Crystal; System; Functional; Remark; ⁶⁷Zn C_Q [MHz]; EFG asymmetry parameter η
amorphous ternary oxide containing gallium and zinc in a mole ratio of 1 to 2; "Zn atom (bonded to 4 O; 2.93 Å from the defect) at interstitial H (charge -1; as H on metal; nearest metals Zn at 1.6 Å, Zn at 1.7 Å, Ga at 2.5 Å, Zn at 2.9 Å and Zn at 2.9 Å)"; DFT (r2SCAN); "such values missed their lab check; a learned potential made the glass; usually not the lowest form at this charge; includes a lasting rearrangement of the glass"; 14.1; 0.81